Crystal	System	Functional	Remark	Free-carrier-to-dopant ratio n_free/N_dop (carriers in host bands)
tellurium-doped 2H-WS2 (P63/mmc) at a doping level of 7.7×10²⁰ atoms/cm³ (2.08% S-site substitution)	bulk layered crystal, periodic array of neutral dopants, at the undoped r2SCAN+rVV10 lattice, no spin-orbit coupling	LAK on r²SCAN+rVV10 geometries	not checked against measurements	0.00
InGaZnO4 (R3m) with V on 11.1% of the In sites (1.4×10²¹ cm⁻³)	crystal with Ga and Zn in separate layers, periodic array of neutral dopants, at the undoped r2SCAN lattice, site symmetry m, no spin-orbit coupling	HSE06 on r²SCAN geometries	not checked against measurements; another form is close in energy, and other methods may prefer it; the relaxation didn't fully converge; one dopant per cell can't show mixed charge states	0.00
3C-SiC (space group F-43m) doped with 1.5×10²¹ cm⁻³ Mg occupying 3.12% of the C sites	periodic array of neutral dopants, at the undoped r2SCAN lattice, site symmetry 3m, no spin-orbit coupling	HSE06 on r²SCAN geometries	not checked against measurements; another form is close in energy, and other methods may prefer it; one dopant per cell can't show mixed charge states	0.00
P63mc 4H-SiC with 2.78% Mn occupancy of the Si sublattice (1.3×10²¹ cm⁻³)	periodic array of neutral dopants, site beside 4 C (quasi-cubic), at the undoped r2SCAN lattice, site symmetry 3m, no spin-orbit coupling	LAK on r²SCAN geometries	not checked against measurements; another form is close in energy, and other methods may prefer it; one dopant per cell can't show mixed charge states	0.00
2H-MoS2 (P63/mmc) with Tc on 4.17% of the Mo sites (7.7×10²⁰ cm⁻³)	bulk layered crystal, periodic array of neutral dopants, at the undoped r2SCAN+rVV10 lattice, site symmetry mm2, no spin-orbit coupling	TASK on r²SCAN+rVV10 geometries	not checked against measurements; another form is close in energy, and other methods may prefer it; one dopant per cell can't show mixed charge states	0.00
hexagonal ZnO (P63mc) in which Ca substitutes for 1.39% of the Zn (dopant concentration 5.9×10²⁰ cm⁻³)	periodic array of neutral dopants, at the undoped r2SCAN lattice, no spin-orbit coupling	LAK on r²SCAN geometries	not checked against measurements	0.00
niobium-doped GeO2 in the rutile (P42/mnm) structure (Nb on 4.17% of Ge sites, 1.5×10²¹ Nb atoms per cm³)	periodic array of neutral dopants, at the undoped r2SCAN lattice, no spin-orbit coupling	TASK on r²SCAN geometries	not checked against measurements; one dopant per cell can't show mixed charge states	0.00